Calculations on a Sb atom (in BrHOSb; bonded to O and Br, and to O of the surface) of the adsorbed product of the step O-SbBr2* + H2O → O-SbBr(OH)* + HBr (earlier: SbBr3 binds at O-H and loses Br as HBr) on α-cristobalite SiO2(101) with 4.9 single silanols per nm² (coverage 0.61 per nm²) with r2SCAN ΔSCF on r2SCAN+rVV10 geometries (remark: not checked against measurements; the product may have lower forms; less sure, as electrons probably drifted into a level that the hole pulls down) yield a core-level Sb 3d5/2 binding-energy shift (relative to Sb bonded to 3 Br in gaseous SbBr3) of -0.19 eV and a final-state (screening) part of the Sb 3d5/2 shift (relative to Sb bonded to 3 Br in gaseous SbBr3) of -0.23 eV.
With HSE06 on r2SCAN+rVV10 geometries, we obtain for perovskite SrHfO3 with 2 Nd substituting for Sr and 1 Sr vacancy per 8 formula units (min-energy config. found, stress = 0, SG Pm) (remark: not checked against measurements; 4f levels left out) a calculated band gap of 5.9 eV.